reaction cyclo[CCCHCHCH]* → CHCHCHCC* on Ni/Si-terminated NiSi(111) precovered with 13.0 Si per nm², slab cell with a surface area of 1.16 nm²; optB88-vdW//rev-vdW-DF2 (remark: the same calculation in rev-vdW-DF2 missed its lab check on clean surfaces' barriers; the surface itself rearranges); activation energy from the adsorbed reactant: 2.06 eV; reverse activation barrier from the adsorbed product: 1.04 eV; ΔE_TS relative to the clean surface (gas-phase reference for both): 0.02 eV
a-SiO₂ (4.1 OH/nm²), reaction O-H* + HfI4 → O-HfI3* + HI at a full inhibitor layer of (dimethylamino)trimethylsilane (bound by SiMe3(NMe2) + H* → SiC3H9* + C2H7N; 2.8 per nm²), less one molecule per cell,, in-plane cell area 1.45 nm²; rev-vdW-DF2//r2SCAN+rVV10 (remark: not checked against measurements; one patch of a glass that a learned potential made; the slab has a lower form); energy of the transition state with respect to the separated reactants: 0.15 eV; surface reaction barrier starting from the adsorbed state: 0.63 eV; TS energy on the inhibited surface relative to that on the uninhibited surface, each at its best site: 0.73 eV; reaction energy with the products still adsorbed, referenced to the separated reactants: -0.22 eV; energy of the separated products relative to the separated reactants: 0.08 eV
gas-phase reaction AlH2(NHtBu) → AlH2 + NHtBu; a collision-limit estimate on ωB97M-V//PBE0-D3(BJ) (remark: not checked against measurements); common logarithm of an upper bound on the high-pressure-limit rate constant in s⁻¹ at 200 °C: -28.8; common logarithm of an upper bound on the high-pressure-limit rate constant in s⁻¹ at 300 °C: -20.5; common logarithm of an upper bound on the high-pressure-limit rate constant in s⁻¹ at 400 °C: -14.6
dicobalt hexacarbonyl tert-butylacetylene adsorbed on Mo(110), with half a layer of O in threefold hollows (2×1), molecular adsorption, coverage 0.55 nm⁻²; r2SCAN+rVV10 (remark: at best metastable, as a reacted form is lower in r2SCAN+rVV10); adsorption-induced deformation energy of the surface: 0.96 eV; ΔE_def of the adsorbate: 3.57 eV; adsorbate-surface interaction energy relative to the deformed fragments: -6.22 eV; non-local van der Waals contribution to the adsorption energy: -1.16 eV
rutile stannic oxide [P4₂/mnm], nitrogen on the oxygen site (N_O), charge-state-specific ground-state geometry; r2SCAN (remark: not checked against measurements); lowest eigenvalue of the elastic dipole tensor in charge state -1, with the Fermi level at the VBM (positive for lattice expansion): 3.1 eV; middle principal elastic dipole moment at charge -1, Fermi level at VBM (sign convention: positive expands the crystal): 5.0 eV; largest eigenvalue of the defect force-dipole tensor at charge -1, with the Fermi level at the valence band edge (positive when the defect expands the lattice): 5.9 eV
EtOH adsorbed on fluorinated bixbyite Y2O3(111), with 3.1 bridging F per nm², molecular adsorption, coverage 0.52 nm⁻²; r2SCAN+rVV10; adsorption-induced deformation energy of the surface: 0.14 eV; ΔE_def of the adsorbate: 0.04 eV; adsorbate-surface interaction energy relative to the deformed fragments: -1.44 eV; non-local van der Waals contribution to the adsorption energy: -0.21 eV
gaseous As4⁻, doublet, anion of: tetraarsenic; ωB97X-D3(BJ); zero-point vibrational energy: 0.095 eV
(111)Si/SiO₂ structure, O atom (bonded to 2 Si at 1.60 to 1.65 Å with an angle of 151°; 3.9 Å from the defect's centre; 0.9 Å into the amorphous SiO2 from the interface) at a Si dangling bond (backed by three Si, a centre of the Pb family) (charge 0; spin moment 1 μB; 0.8 Å into the Si from the interface) in a stack; HSE06 ΔSCF (remark: atoms' shifts narrowly missed their lab check; one small model of the interface; the mean of any spin-split line); ΔE_B(O 1s) referenced to the average line position inside the a-SiO₂ layer without the defect: -0.91 eV
amorphous indium gallium zinc oxide with an atomic ratio of In:Ga:Zn = 3:1:1, O atom (bonded to 2 In and 1 Ga at 1.83 to 2.12 Å), undefected host, quenched structure no. 2; LAK on r2SCAN geometries (remark: such values missed their lab check; a learned potential made the glass); ¹⁷O quadrupole coupling constant (C_Q): 5.34 MHz
Cu at the Ru(0001)/bilayer graphene coincidence interface, 1 solute per 0.82 nm², 13:16 surface-cell coincidence, twist 13.9°, graphene strain -1% and -1%; rev-vdW-DF2 (remark: the same calculation in r2SCAN missed its lab check; an idealized interface, with no sites tried inside the graphene); segregation-induced change in the ideal work of separation per solute atom left on the graphene side (Rice-Wang, negative = embrittling): 3.20 eV
O-site N dopant in amorphous InGaZnO (In/Ga/Zn = 5/1/3), in place of an O atom that had two Zn neighbors at 1.91 and 1.99 Å and one In neighbor at 2.25 Å; HSE06 (remark: a learned potential made the glass; not checked against measurements, and a related check on crystals missed; one site in one model); transition level (+/-) above E_v: 1.50 eV
cubic Li₂PtGa [F-43m], no grain boundaries, completely diffuse surface scattering, orientation average; PBEsol + a Boltzmann size-effect model (remark: not checked against measurements; its bulk resistivity comes from a calculation that missed its lab check); thin-film resistivity at 295 K and 5 nm thickness: 16.3 μΩ cm; thin-film resistivity at 295 K and 10 nm thickness: 12.4 μΩ cm; thin-film resistivity at 295 K and 20 nm thickness: 10.2 μΩ cm; thin-film resistivity at 295 K and 50 nm thickness: 8.99 μΩ cm